Simulation summary

Al2Mg2SrN4 (space group P4/m, #83) by G0W0@r2SCAN (with r2SCAN's spin-orbit coupling added) => minimum vertical band gap from one-shot GW with spin-orbit coupling 4.63 eV, calculated difference between the direct and fundamental band gaps (G0W0+SOC) 0.29 eV
Sn3RbSb3 (space group Pnma, #62) by DFT-HSE06 => magnetic moment per atom 0.00 μB per atom
Au3Cu4 (space group Immm, #71) by DFT-r2SCAN => ΔEf -0.05 eV per atom
FeZn3B6O13 (space group Cm, #8) by r2SCAN+U, at 300 K with vibrations => r2SCAN+U volume at room temperature including vibrational effects 9.20 Å³ per atom
Ga6LiSi (space group Imma, #74), (031) slab by r2SCAN+rVV10 => surface energy σ 0.96 J/m^2
AuCuAsP3 (space group P-1, #2) by r2SCAN+rVV10 => magnetic moment per atom 0.00 μB per atom
Ca2OCl2 (space group P21/c, #14), (011) slab by DFT-r2SCAN => surface energy σ 0.45 J/m^2
Zr4N3H (space group Pm-3m, #221) by DFT-r2SCAN => magnetic moment per atom 0.00 μB per atom
GaBaON (space group Cmce, #64) by DFT-r2SCAN => calculated density 5.94 g/cm³, cohesion energy 4.64 eV per atom
Ta2O3F3 (space group R-3m, #166) by DFT-r2SCAN => calculated density 6.23 g/cm³, energy relative to the most stable decomposition products 26 meV per atom, cohesion energy 6.61 eV per atom, D(EF) 0.30 per eV per atom
Ir7Fe (space group Fm-3m, #225) by DFT-r2SCAN => ΔEf -0.07 eV per atom
AlS (space group P63/mmc), bands: hse06, direction: fastest, kelvin: 300, field: 100, length: 50 by ensemble Monte Carlo (on r2SCAN's valleys corrected by HSE06) => electron drift velocity at 100 kV/cm 0.61 10⁷ cm/s, average energy per electron in an electric field of 100 kV/cm 0.056 eV, electron v_avg from x = 0 to 50 nm under an applied field of 100 kV/cm 0.59 10⁷ cm/s, electron drift mobility in the field direction from Monte Carlo simulation 110 cm² V⁻¹ s⁻¹
Ti3Mg6O5N4 (space group P-3m1, #164) by DFT-r2SCAN => magnetic moment per atom 0.00 μB per atom
SrCaNb2O6 (space group Pmn21) by DFT-r2SCAN => magnetic moment per atom 0.00 μB per atom
LiPtIn2 (space group Fm-3m) by DFT-r2SCAN => bulk elastic modulus 101 GPa
CaLaO4F (space group Cm, #8) by DFT-r2SCAN => ΔEf -2.62 eV per atom
MoVSc2C4 (space group R-3m, #166) by anisotropic Eliashberg theory in PBEsol => superconducting transition temperature from anisotropic Eliashberg theory 1.7 K
CaCoO3 (space group Imma) by DFT-r2SCAN => largest atomic magnetic moment 1.94 μ_B, μ_0M_s 0.56 T, Fermi-level spin polarization magnitude 39 %, min(E_non-FM) − EFM 27 meV per magnetic atom
NaVO3 (space group Cc) by r2SCAN+rVV10 => magnetic moment per atom 0.00 μB per atom
V5C2 (space group C2/c, #15) by DFT-r2SCAN => electrical resistivity due to phonon scattering at room temperature in the direction of highest conductivity, calculated with r²SCAN 47.09 μΩ·cm
Zr2Zn (space group I4/mmm) by DFT-r2SCAN => magnetic moment per atom 0.00 μB per atom
MoVHf (space group Imma, #74), (001) slab by DFT-r2SCAN => surface energy σ 2.60 J/m^2
Ga4In2O9 (space group P-3c1, #165) by HISS => calculated bandgap energy Eg from HISS 4.78 eV, calculated Eg^dir − Eg (HISS) 0.07 eV
W4Ta5Sb3 (space group P42/mmc, #131) by r2SCAN+rVV10 => bulk elastic modulus 233 GPa